Computed values

Fe2Pt3 in Fdd2, (100)-oriented surface, film thickness 9.2 Å; mBEEF; work function Φ 5.37 eV
MnGe4Se5, thin film exposing the (100) face, thickness ≈ 9 Å; SOGGA; net spin moment 0.50 Bohr magnetons per atom
Zr2S3 in P-31c, neutral vacant zirconium site (VZr) (site 1 of 3), S-rich limit, 40-atom supercell; DFT-PBEsol; formation energy E_f -0.68 eV
molybdic anhydride-II, palladium incorporated on the molybdenum sublattice (PdMo), substituted fraction x = 1/8; r²SCAN+rVV10; substitution energy 10.07 eV
Cd4HgS4Te in Imm2, (100)-oriented surface, film thickness 4.2 Å; DFT-HSE06; ionization potential (IP) 5.78 eV
Mg2YAs2 in P-3m1, (10-11)-oriented surface, film thickness 13.1 Å; DFT (LDA); work function Φ 2.85 eV
tetragonal SrTiO3 in I4/mcm, Si substituting for O (4-fold site), 1 in 24; DFT-PBEsol; substitution energy 10.34 eV
Zr5RuSb3 in P63/mcm, neutral vacant antimony site (VSb), 36-atom supercell; DFT-HSE06; electronic DOS in a window of about ±0.4 eV centered on the Fermi energy 0.602 states/eV per atom
Sr4P2ClBr in P2/m, neutral Li interstitial, 32-atom cell; r²SCAN+D3(BJ) (remark: doubtful); total spin moment per cell 0.250 μ_B; largest atomic spin magnetic moment 0.009 μ_B
CaFeGaO4 in Cmcm; PBEsol+DMFT; largest long-lived d-shell local moment in the paramagnetic state 4.689 μ_B; max. d-shell μ_inst 4.718 μ_B
Rb2HgO2 in I4/mmm, (110)-oriented surface, film thickness 11.6 Å; HSE12s+SOC; ionization potential (IP) 4.85 eV
TiMo2 in I4/mmm, zirconium incorporated on the titanium sublattice (ZrTi), substituted fraction x = 1/9; N12; electronic DOS in a window of about ±0.4 eV centered on the Fermi energy 0.889 states/eV per atom
Zr2Pd9Ge in P4/mmm, Nb substituting for Zr, 1 in 4; r²SCAN+rVV10+SOC; substitution energy 1.90 eV
TaCo4Al5 in P4/mmm, (110)-oriented surface, film thickness 8.0 Å; DFT-PBEsol; electronic DOS in a window of about ±0.2 eV centered on the Fermi energy 0.700 states/eV per atom
Hf4SbAsP2 in P-6m2, (11-20)-oriented surface, film thickness 3.7 Å; rev-vdW-DF2; work function Φ 4.83 eV
NiVO4 in Imma, titanium incorporated on the vanadium sublattice (Ti_V), substituted fraction x = 1/6; DFT-PBEsol (remark: doubtful: the cell isn't fully relaxed); electronic DOS in a window of about ±0.4 eV centered on the Fermi energy 0.472 states/eV per atom; near-EF spin polarization 4.17 %; total spin moment per cell 0.477 μ_B; largest atomic spin magnetic moment 0.105 μ_B
CuAl2Se4 in I-42m, (101)-oriented surface, film thickness 9.5 Å; r²SCAN+SOC; electronic DOS in a window of about ±0.2 eV centered on the Fermi energy 0.745 states/eV per atom
PtAu3 in P4/mmm, (110)-oriented surface, film thickness 6.1 Å; DFT-r2SCAN; electronic DOS in a window of about ±0.2 eV centered on the Fermi energy 0.428 states/eV per atom
MnFeAl2 in I-4m2, (100)-oriented surface, film thickness 7.2 Å; DFT-r2SCAN (remark: doubtful: it includes the strain energy of another functional's geometry); surface energy σ 1.92 J/m2
Au2Ag2SnBi in I4mm, neutral tin-on-bismuth antisite (SnBi), 30-atom cell, chemical potentials of the pure elements; r²SCAN+SOC (remark: doubtful: it includes the strain energy of another functional's geometry); formation energy E_f -0.36 eV
Rh5NiAl4 in P4/mmm; MACE-MPA-0 (machine-learned potential) (remark: without LO-TO splitting); highest Γ-point phonon frequency 358 cm^-1
cubic indium mononitride; DFT-HSE06; calculated largest spacing between adjacent energy levels near the Fermi level 0.503 eV; calculated E_LUMO − E_HOMO 0.503 eV [experiment: band gap = 0.61 eV (zincblende, direct)]
Sc2Si3 in Fdd2; DFT-r2SCAN; electronic DOS in a window of about ±0.4 eV centered on the Fermi energy 0.357 states/eV per atom
Hf5Mn4Ru in P4/mmm, (110)-oriented surface, film thickness 8.9 Å; DFT-HSE06; electronic DOS in a window of about ±0.2 eV centered on the Fermi energy 0.628 states/eV per atom; near-EF spin polarization -16.53 %; largest atomic spin magnetic moment 3.956 μ_B
Hf3TiZn in Cmcm; DFT-r2SCAN; electronic DOS in a window of about ±0.4 eV centered on the Fermi energy 1.010 states/eV per atom; mixing energy relative to Ti4Zn and Hf4Zn in the I4/mmm structure 20.02 meV/atom
Cd6S5Se in P2/m, neutral cadmium interstitial (Cd_i), 48-atom cell, chemical potentials of the pure elements; r²SCAN+SOC (remark: doubtful: it includes the strain energy of another functional's geometry); formation energy E_f 1.91 eV
Fe3Co4, thin film exposing the (001) face, around 10 Å thick, {100} surface in the parent cubic setting, substitutional Pd on the outermost Co sites; vdW-DF-cx+SOC; calculated band gap 0.00 eV
LaPtAuGa2 in P4/nmm, (110)-oriented surface, film thickness 8.7 Å; DFT-r2SCAN; work function Φ 3.94 eV
In2Ga3Sb5 in I-4m2, (100) surface, 6.7 Å film; PBEsol+D3 (remark: doubtful: the gap is so narrow that the bands may be crossed or inverted); calculated smallest direct gap 0.209 eV [experiment: bulk Ga0.6In0.4Sb (alloy, F-43m): band gap = 0.4 eV (polycrystal, 300 K, electrical and optical)]
Cu6GaGe in Pmm2; DFT-PBEsol (remark: doubtful); mixing energy relative to Cu3Ge and Cu3Ga in the Pmmn structure 2.564 meV/atom
Mg4PtCu in I422, neutral vacant copper site (VCu), 48-atom cell, chemical potentials of the pure elements; DFT-HSE06 (remark: doubtful: it includes the strain energy of another functional's geometry); formation energy E_f 0.70 eV
wurtzite BeO in P63mc, Rh substituting for Be, 1 in 18; r²SCANh; calculated largest spacing between adjacent energy levels near the Fermi level 3.101 eV; calculated E_LUMO − E_HOMO 3.101 eV; total spin moment per cell 3 μ_B; largest atomic spin magnetic moment 2.157 μ_B [experiment: undoped BeO (P63mc): band gap = 10.6 eV]